BaO₈SrW₂ in I4̄
functional: r2SCAN+rVV10
remark: doubtful
CBM effective mass: 1.94 mₑ

LuOPZn in R3̄m
functional: r2SCAN+D3(BJ)
CBM effective mass: 0.35 mₑ

HfO₈Pb₂Si in I4̄m2
functional: DFT-PBEsol
CBM effective mass: 0.22 mₑ

Al₃As₄In₂Sb in R3m
functional: DFT-PBEsol
CBM effective mass: 0.04 mₑ

ZnSnF6 in P312
functional: vdW-DF2
CBM effective mass: 0.49 mₑ

AgIPbSe in R3m
functional: DFT (r2SCAN)
remark: doubtful
CBM effective mass: 0.31 mₑ

BiBr₄Sb₃Te₄ in Cm
functional: rVV10
CBM effective mass: 0.46 mₑ

Ca₄Se₅Zn in I4̄m2
functional: PBEsol+U
CBM effective mass: 0.28 mₑ

Ag₅FH₄ in R3̄m
functional: hybrid DFT (HSE06)
CBM effective mass: 0.11 mₑ

Cs2TaOCl5 in I4mm
functional: DFT-PBEsol
CBM effective mass: 1.50 mₑ

CsCuC2 in P4/mmm
functional: DFT-PBEsol
CBM effective mass: 0.44 mₑ

FeH₆Zn₂ in Fm3̄m
functional: DFT (r2SCAN)
CBM effective mass: 0.78 mₑ